First-principles data

With r2SCAN meta-GGA, we obtain for Ag5Nb2S8Zn [P1] (close pair) a shortest distance between the two Zn atoms of 4.107 Å. With r2SCAN meta-GGA, we obtain for Ga8Ru3Sc3Zn [Pm-3m] (far pair) a shortest distance between the two Zn atoms of 6.213 Å. With r2SCAN meta-GGA, we obtain for Al3Co5Si6Zn [C2/m] (middle pair) a shortest distance between the two Zn atoms of 3.671 Å.